The reaction O-SiH2(NHtBu)* + H2O → O-SiH2(OH)* + tBuNH2 (co-reactant's ligand exchange; following O-H* + SiH2(NHtBu)2 → O-SiH2(NHtBu)* + tBuNH2; the grafted Si is bonded to one O of the surface) on amorphous SiO2 surface with an OH density of 4.1 nm⁻² (1.45 nm² slab cell) was studied in ωB97M-V//r2SCAN+rVV10 with a CCSD(T) cluster correction (remark: r2SCAN+rVV10 missed its lab check on barriers; a higher saddle may lie on the way; one patch of a glass that a learned potential made; the by-product is still bonded), where its reverse barrier (from the adsorbed products) equals 0.21 eV. Within HISS, a Si dangling bond (backed by three Si) near the interface of Si2N2O on Si(001) (1.0 Å into the Si from interface 2, total charge -1, reaction: Si-H + H in a bond of the channel → bare Si + H2) (remark: one path at one site in one model; the bonds that change differ from those named; the products have a lower arrangement; the same calculation in HSE06 missed its lab check) is found to have a reverse barrier of 0.93 eV and a reaction energy (final less initial state) of 1.27 eV. AsGaIn≡As• near Al2O3 on As-terminated In0.5Ga0.5As(001) (1.4 Å into the In0.5Ga0.5As from interface 2, the lower As-terminated (001) face of In0.5Ga0.5As against Al2O3, total charge 0, reaction: As• + H2 → As-H + H) was studied in DFT (r2SCAN) (remark: one path at one site in one model; a route with other bond changes is lower; the released atom ends up bonded, not free; the end was held apart, and is no minimum; a doubtful saddle; no saddle lies above both ends; not checked against measurements), where its reverse barrier equals 0.00 eV. Within RPBE//r2SCAN+rVV10, the etch step (*Si)3SiF + FNO(g) → (*Si)2SiF2 + *Si(NO) (FNO breaking the Si-Si back bond) on Si(111) terminated with one F per outermost Si atom (lateral cell area of 1.15 nm²) (remark: r2SCAN+rVV10 missed its lab check on barriers; a lower path may exist; a structure isn't fully relaxed; other bonds change too; the path was followed in a higher electronic state) is found to have a reverse barrier of 1.73 eV. the •Ga≡N3 defect near the interface of SiO2 on polar-face GaN (0.7 Å into the GaN from interface 1, the Ga face, (0001), of GaN against SiO2, total charge +1, reaction: Ga-H + H on an anion → bare Ga + H2) was studied in hybrid DFT (HSE06) (remark: one path at one site in one model; an end point may not be fully relaxed; the end is hardly a minimum; not checked against measurements), where its reverse barrier equals 0.00 eV and its reaction energy (final less initial state) equals 0.54 eV. a Si dangling bond (backed by one Ge, one O and one Si) near the interface of HfO2/SiO2 on Si0.75Ge0.25(001) strained to Si (0.6 Å into the Si0.75Ge0.25 from interface 1, the upper (001) face of Si0.75Ge0.25 against SiO2, total charge 0, reaction: Si• + NH3 → Si-NH2 + H) was studied in hybrid DFT (HSE06) (remark: one path at one site in one model; the bonds that change differ from those named; the released atom ends up bonded, not free; the products have a lower arrangement; not checked against measurements), where its reverse barrier equals 0.23 eV. The etch step F(g) → F (on its neighbour Si), with the surface's Si-Si parted (the first reaction of F• near the Ge-Si dimer bond of (*Ge)2(*SiF)GeF) on Si0.5Ge0.5(100)-(2×1), with one F on each dimer atom (1.22 nm² cell) was studied in r2SCAN+rVV10 (remark: this method missed its lab check on barriers; a barrierless path may exist; a lower path may exist; a structure isn't fully relaxed; another bond may react more easily; its electronic state is in doubt; one random arrangement of the alloy; semilocal DFT tends to lower or remove radicals' barriers; the etchant has already bound at the start; the saddle covers only part of the step; the saddle may be that of another motion), where its reverse barrier equals 0.89 eV. Within DFT (r2SCAN), a Si dangling bond back-bonded to two O atoms and one Si atom near the SiO2/Si0.75Ge0.25(110) interface (Si0.75Ge0.25 strained to Si) (1.4 Å into the amorphous SiO2 from interface 1, total charge 0, reaction: Si• + NH3 → Si-NH2 + H) (remark: one path at one site in one model; the released atom ends up bonded, not free; an end point may not be fully relaxed; more than one step, with one saddle converged; the path dips below its end; not checked against measurements) is found to have a reverse barrier of 0.70 eV. Within HSE06-D3(BJ)//r2SCAN+rVV10, the etch step *Ga + *NH2 + HF(g) → *Ga-F + NH3(g) (HF turning NH2 into NH3; once the site has reacted with 1 HF) on slab of GaN(10-10) with one OH adsorbed at each top-layer Ga site and one H at each top-layer N site (periodic slab with a lateral area of 0.99 nm²) (remark: not checked against measurements; a higher saddle may lie on the way; the saddle covers only a later part of the step; the saddle covers only part of the step) is found to have a reverse barrier (from the adsorbed products) of 1.03 eV. Within RPBE//r2SCAN+rVV10, the etch step *MoF2 + *F → MoF3(g) (the Mo is an adatom, and takes F from the terrace) on Mo(110) with 3.6 F per nm² on its terrace (1.12 nm² cell) (remark: not checked against measurements; a structure isn't fully relaxed; its electronic state is in doubt) is found to have a reverse barrier (from the adsorbed products) of 0.11 eV. a threefold-coordinated C atom with one dangling bond and three Si neighbours, near the interface between Al2O3 and 4H-SiC(0001) (0.9 Å into the 4H-SiC from interface 2, the C face, (000-1), of 4H-SiC against Al2O3, total charge +1, reaction: among the atoms of C-H + H in a bond of the channel, a step that breaks C-Si, C-H and Al-H and forms C-H and C-Al) was studied in hybrid DFT (HSE06) (remark: one path at one site in one model; a more direct path may be much lower; the products have a lower arrangement; this method missed its lab check), where its reverse barrier equals 0.56 eV. near-interface Si dangling bond (back bonds: 2 Si, 1 O) in SiO2 on Si(001) (1.2 Å into the Si from interface 1, total charge 0, reaction: Si• + NH3 → Si-NH2 + H) was studied in LC-ωPBE (remark: one path at one site in one model; the released atom ends up bonded, not free; an end point may not be fully relaxed; more than one step, with one saddle converged; the path dips below its end; not checked against measurements), where its reverse barrier equals 0.57 eV.